DFT results

| Compound | Symmetry | Case | Theory | Remark | Mean electron effective mass [electron masses] | measured |
|---|---|---|---|---|---|---|
| InGaAl3N5 | R3m, rhombohedral | +2% biaxial strain in (0001), no Poisson relaxation | r2SCAN | - | 0.22 | - |
| TiO2-II | Pbcn | -1.5% biaxial strain in the (100) plane | GFN1-xTB (tight binding) | doubtful: the result may have an error that comes from the set-up or the analysis | 2.63 | unstrained TiO2 (anatase, I41/amd): electron mass 1 m_e (smallest effective mass, slightly oxygen-deficient) |
| arsenic(III) oxide | P-3m1, trigonal | - | r2SCAN | - | 0.32 | - |
| PbSi7C8 | P3m1 | - | PBE | doubtful: the gap is so narrow that the bands may be inverted | 0.39 | - |
| B1 zinc(II) oxide | - | - | PBE+D3(BJ) | - | 0.18 | ZnO (phase not stated): electron mass 0.24 m_e (single crystal, bare mass, magnetic field perpendicular to c, cyclotron resonance) |
| Ge4SSe3 | Pm, monoclinic | - | rev-vdW-DF2 | - | 0.24 | - |
| Si2C3 | I-4m2, tetragonal | ε = +2.4% along [001], all other strain components zero | LAK | - | 0.39 | - |
| α-quartz silicon dioxide | - | uniaxial strain ε = +1% along [0001] | PBEsol | - | 1.43 | SiO2 (amorphous): electron mass 0.5 m_e (film, tunnelling effective mass, thermally grown thin oxide, Fowler-Nordheim tunnelling) |